We ran MACE-MPA-0 (machine-learned potential) on AuInSnTe4 (I-4) and found that its energy of formation is -0.23 eV/atom. We ran HSE06 hybrid DFT on Ti2Se3Te (R3m) (remark: doubtful: it includes the strain energy of another functional's geometry) and found that its energy of formation is -1.04 eV/atom.